Computed values

When the (001) surface of Th2CeO6 in Immm (5.8 Å film) is calculated with HSE, the ionization energy is 4.8 eV.